a-SiO2 with 4.1 OH/nm², reaction O-H* + O-TiBr3* → (O)2TiBr2* + HBr (later ligand exchange; following O-H* + TiBr4 → O-TiBr3* + HBr; the grafted Ti is bonded to one O and one OH of the surface), in-plane supercell area 1.45 nm² by transition-state theory on ωB97M-V//r²SCAN+rVV10 (remark: r2SCAN+rVV10 missed its lab check on barriers; one patch of a glass that a learned potential made) → log₁₀ of the first-order rate constant for barrier crossing at 100 °C, in s⁻¹ 3.2, log₁₀ of the first-order rate constant for barrier crossing at 200 °C, in s⁻¹ 5.1, log₁₀ of the first-order rate constant for barrier crossing at 300 °C, in s⁻¹ 6.3, log₁₀ of the first-order rate constant for barrier crossing at 400 °C, in s⁻¹ 7.1
H-terminated Si(111), reaction GeCl2(g) + H* → GeHCl2* (insertion in a surface bond) at a surface Si atom, in-plane supercell area 1.15 nm² by transition-state theory on ωB97M-V//r²SCAN+rVV10 with a CCSD(T) cluster correction (remark: not checked against measurements) → log10[k(800 °C)/s⁻¹], starting from the adsorbed state 6.8, log10[k(1000 °C)/s⁻¹], starting from the adsorbed state 7.6
adsorbate-free Ta(110), reaction SiH3(NiPr2) → SiH3* + NiPr2* (dissociative adsorption), in-plane supercell area 1.23 nm² by transition-state theory on rev-vdW-DF2//r²SCAN+rVV10 (remark: r2SCAN+rVV10 missed its lab check on barriers; a barrierless path may exist; a lower path may exist) → log10[k(100 °C)/s⁻¹], starting from the adsorbed state 10.5, log10[k(200 °C)/s⁻¹], starting from the adsorbed state 11.1, log10[k(300 °C)/s⁻¹], starting from the adsorbed state 11.4, log10[k(400 °C)/s⁻¹], starting from the adsorbed state 11.6
hydroxylated monoclinic HfO2(-111), with 2.3 terminal OH and 2.3 bridging OH per nm², reaction O-H* + AlHMe2 → O-AlMe2* + H2 (first ligand exchange), A_cell = 1.31 nm² by transition-state theory on HSE06-D3(BJ)//r²SCAN+rVV10 (remark: r2SCAN+rVV10 missed its lab check on barriers) → base-10 log of the elementary-step rate constant, in s⁻¹, from the adsorbed initial state at 100 °C 1.7, base-10 log of the elementary-step rate constant, in s⁻¹, from the adsorbed initial state at 200 °C 4.3, base-10 log of the elementary-step rate constant, in s⁻¹, from the adsorbed initial state at 300 °C 5.9, base-10 log of the elementary-step rate constant, in s⁻¹, from the adsorbed initial state at 400 °C 7.1
clean InAs(111)B-2×2, reaction Ga(C2H5)3(g) → Ga(C2H5)2* + C2H5* (dissociative adsorption) at two atoms of one trimer (bare As and bare As), 1.92 nm² cell by transition-state theory on HSE06-D3(BJ)//r²SCAN+rVV10 (remark: r2SCAN+rVV10 missed its lab check on barriers) → log10[k(400 °C)/s⁻¹], starting from the adsorbed state 0.4, log10[k(550 °C)/s⁻¹], starting from the adsorbed state 2.6, log10[k(700 °C)/s⁻¹], starting from the adsorbed state 4.1
amorphous InGaZnO4 with 6.9 OH per nm², reaction O-H* + ZrCp(NMe2)3 → O-Zr(C5H5)(NMe2)2* + HNMe2 (first ligand exchange), 1.16 nm² cell by transition-state theory on rev-vdW-DF2//r²SCAN+rVV10 (remark: r2SCAN+rVV10 missed its lab check on barriers; a barrierless path may exist; a higher saddle may lie on the way; one patch of a glass that a learned potential made) → base-10 log of the elementary-step rate constant, in s⁻¹, from the adsorbed initial state at 100 °C -0.6, base-10 log of the elementary-step rate constant, in s⁻¹, from the adsorbed initial state at 200 °C 2.2, base-10 log of the elementary-step rate constant, in s⁻¹, from the adsorbed initial state at 300 °C 4.1, base-10 log of the elementary-step rate constant, in s⁻¹, from the adsorbed initial state at 400 °C 5.4
otherwise hydrogen-terminated diamond (111), reaction BH2* → BH* + H* (decomposition of an adsorbed fragment; the group's H moves to a surface C atom that is two bonds from its site) at two neighbouring top atoms (C-BH2 and bare C), A_cell = 0.88 nm² by transition-state theory on rev-vdW-DF2//r²SCAN+rVV10 (remark: r2SCAN+rVV10 missed its lab check on barriers) → base-10 logarithm of the rate constant in s⁻¹ for crossing the activation barrier at 700 °C 8.7, base-10 logarithm of the rate constant in s⁻¹ for crossing the activation barrier at 900 °C 9.3, base-10 logarithm of the rate constant in s⁻¹ for crossing the activation barrier at 1100 °C 9.8
Ge(001)-(2×1), bare except at the reaction site, reaction I* + H* → HI(g) (recombinative desorption) at the two atoms of one dimer (Ge-I and Sn-H), in-plane supercell area 2.56 nm² by transition-state theory on r²SCAN+rVV10 (remark: this method missed its lab check on barriers; the products lie above the transition state) → log₁₀ of the first-order rate constant for barrier crossing at 300 °C, in s⁻¹ 1.0, log₁₀ of the first-order rate constant for barrier crossing at 400 °C, in s⁻¹ 2.8, log₁₀ of the first-order rate constant for barrier crossing at 500 °C, in s⁻¹ 4.2
W(110) with 5.3 Cl/nm² on the terrace, etch step *WOCl2 + *Cl → WOCl3(g) (the W is an adatom, and takes Cl from the terrace), 1.13 nm² slab cell by transition-state theory on RPBE//r²SCAN+rVV10 (remark: not checked against measurements; a higher saddle may lie on the way; the products lie above the transition state; the saddle may be that of another motion) → log10 of the barrier-crossing rate constant in s⁻¹ at 25 °C 6.7, log10 of the barrier-crossing rate constant in s⁻¹ at 250 °C 9.1, log10 of the barrier-crossing rate constant in s⁻¹ at 600 °C 10.4
Ge(100)-(2×1) with H-Ge-Ge-H surface dimers, reaction Ge-H* + BCl3 → Ge-Cl* + BHCl2 (ligand's swap with surface hydrogen), in-plane supercell area 1.28 nm² by transition-state theory on ωB97M-V//r²SCAN+rVV10 (remark: not checked against measurements) → log10[k(300 °C)/s⁻¹], starting from the adsorbed state 8.2, log10[k(400 °C)/s⁻¹], starting from the adsorbed state 8.9
bare (0001) surface of β-Si3N4, etch step Br2(g) → Br (on 1 N and 1 Si) + Br (on 1 Si) (Br2 breaking its Br-Br bond), A_cell = 1.50 nm² by transition-state theory on rev-vdW-DF2//r²SCAN+rVV10 (remark: not checked against measurements; a lower path may exist; the surface is metastable, as it has a lower form) → log base 10 of the per-second reaction rate constant of the adsorbed species at 25 °C 3.2, log base 10 of the per-second reaction rate constant of the adsorbed species at 250 °C 7.2, log base 10 of the per-second reaction rate constant of the adsorbed species at 600 °C 9.3
otherwise clean InP(110) surface, reaction AsHC(CH3)3* → AsH* + H* + CH2C(CH3)2(g) (β-hydride elimination; the group's β H atom goes to a surface P atom that is bonded to its site) at two bonded surface atoms (In-AsHC(CH3)3 and P-H), in-plane supercell area 1.47 nm² by transition-state theory on r²SCAN+rVV10 (remark: not checked against measurements; a lower path may exist) → log₁₀ of the first-order rate constant for barrier crossing at 400 °C, in s⁻¹ -4.2, log₁₀ of the first-order rate constant for barrier crossing at 550 °C, in s⁻¹ -0.7, log₁₀ of the first-order rate constant for barrier crossing at 700 °C, in s⁻¹ 1.7